DFT results

orthorhombic Cu₄Fr₃Rb (Pmmm, #47), (001) in-plane biaxial strain of -1% / r²SCAN+rVV10+SOC / energy relative to the unstrained cell: 0.629 meV/atom / mean in-plane stress, positive in tension: -0.271 GPa
cubic BIr₆Y₂ (Fm3̄m, #225), +2% (001) biaxial strain, out-of-plane dimension fixed / DFT (r2SCAN) (remark: doubtful) / energy relative to the unstrained cell: 19.76 meV/atom
Sn2Ge5Te7 (R-3m), +2% uniaxial strain along [0001], other dimensions held / DFT (r2SCAN) / energy relative to the unstrained cell: 2.691 meV/atom / uniaxial stress, positive in tension: 1.643 GPa
tetragonal O₅Ti₄ (I4/m, #87), (001) in-plane biaxial strain of -2% / HSE12s / energy relative to the unstrained cell: 13.89 meV/atom / mean in-plane stress, positive in tension: -11.90 GPa